Compound; Symmetry; System; Method; Remark; Result
SnGe6Si; #160; neutral Sn self-interstitial, 32 atoms/cell; r²SCAN; -; maximum host-atom displacement 2.383 Å
Cu2MoTi5; #139; neutral Mo-site vacancy, 32 atoms/cell; LDA; -; electronic density of states near the Fermi level (within about 0.4 eV) 1.389 states/eV per atom
SnHfCd2O6; #146; Bi incorporated on the Sn sublattice, site fraction 1/4; PBEsol; doubtful; "total spin magnetic moment of the cell 0.407 μB; maximum spin magnetic moment on a single atom 0.061 μB"
(100) Ni2TiHf surface; #11; t_film = 9.5 Å; HSE06; -; calculated bandgap energy 0.00 eV
CuAu; #166; Ni incorporated on the Au sublattice, site fraction 1/16; r²SCAN+rVV10; -; electronic density of states near the Fermi level (within about 0.4 eV) 0.318 states/eV per atom
Y3PdAl3Si2; P-62m; (10-10) surface, 11.8 Å film; PBEsol; -; γ_surf 1.38 J/m^2
(100) GdSr2O4 surface; #55; t_film = 15.3 Å; r²SCAN; -; net magnetization 0.86 Bohr magnetons per atom
(010) Au6Pd2Cr surface; #12; t_film = 6.0 Å; HSE06; not the ground state; calculated bandgap energy 0.00 eV
wurtzite InN; P63mc; (10-10) surface, 12.3 Å film; HSE06; -; ionization energy 5.68 eV
CaAu10Cu2; P-1; -; r²SCAN; -; "unit cell dimension a 5.381 Å; b-axis lattice constant 6.970 Å; c 7.279 Å"
La2Mn2O3Se2; I4/mmm; -; PBEsol; not the ground state; volume 16.9 Å3/atom
Bi3SbSe3; #11; Ge incorporated on the Bi sublattice (next to 1 Sb and 5 Se), site fraction 1/12; r²SCAN; -; ΔE_sub 0.94 eV
Zn2Si2PAs3; #5; Sn incorporated on the Si sublattice, site fraction 1/12; PBEsol+D3(BJ); -; "calculated maximum bandgap in the neighbourhood of the Fermi energy 1.071 eV; calculated HOMO-LUMO gap 1.071 eV"
Al2Ga6AsSb7; #156; neutral Ga-site vacancy (site 5 of 6), 48 atoms/cell; r²SCAN; doubtful: the moment doesn't fit the electron count, so bands are partly filled on this k-mesh; "total spin magnetic moment of the cell 0.863 μB; maximum spin magnetic moment on a single atom 0.224 μB"
TaTi2Si6; #21; vanadium incorporated on the Ta sublattice, site fraction 1/4; N12; -; ΔE_sub 0.15 eV
Hf4MoPd; P4/mmm; (110) surface, 7.0 Å film; MACE-MPA-0 (machine-learned potential); -; γ_surf 1.76 J/m^2
triclinic IrTe2; -; -; r²SCAN; -; electronic density of states near the Fermi level (within about 0.4 eV) 0.391 states/eV per atom
Zn7HgS4Te4; #156; Bi incorporated on the Te sublattice (site 4 of 4), site fraction 1/12; r²SCAN; -; "unit cell dimension a 4.090 Å; c 27.29 Å; mean dopant-site bond length (CN = 4) 2.615 Å; relative change in volume per atom 0.074 %"
NbVO4; #13; N incorporated on the O sublattice (next to 2 Nb and 1 V), site fraction 1/16; HSE06; -; ΔE_sub 3.80 eV
Fe3Ta2Ti; #123; neutral Fe-site vacancy (14-fold site), 24 atoms/cell; r²SCAN; doubtful; "electronic density of states near the Fermi level (within about 0.4 eV) 0.691 states/eV per atom; spin polarization near the Fermi level 34.63 %; total spin magnetic moment of the cell 6.783 μB; maximum spin magnetic moment on a single atom 1.568 μB"
Cd4Si3GeP4As4; #1; -; SevenNet-l3i5 (machine-learned potential); -; ΔE_f -0.16 eV atom⁻¹
(110) Pd2ZrLa surface; #123; t_film = 9.5 Å; HSE06; -; vacuum work function 3.01 eV
Ti2C; #141; Ru incorporated on the Ti sublattice, site fraction 1/16; r²SCAN; doubtful: it includes the strain energy of another functional's geometry; ΔE_sub 1.50 eV
Sc3Si5; #157; -; HSE06; -; electronic density of states near the Fermi level (within about 0.4 eV) 0.303 states/eV per atom